Computed values

1. Fe4PtNi3 (P4/mmm): r2SCAN+rVV10 DOS within ~0.4 eV of EF 0.624 states/eV per atom, degree of spin polarisation around EF -55.36 %, maximum site-projected spin moment 3.023 Bohr magnetons
2. MgCd2SSe2 (Immm): HSE06 formation energy -0.86 eV atom⁻¹
3. Sn2Ge3C (Imm2), (100) surface plane, 5.8 Å slab: GGA-PBEsol DOS within ~0.2 eV of EF 0.361 states/eV per atom
4. wurtzite MgSe (P63mc), Zr substituting for Mg, 1 in 36: HSE06 calculated maximum gap around the Fermi energy 2.843 eV, calculated energy gap between occupied and unoccupied states 0.749 eV, M_tot per cell 2 Bohr magnetons, maximum site-projected spin moment 1.250 Bohr magnetons [measured: undoped MgSe (zinc blende, F-43m): band gap = 4.05 eV (300 K)]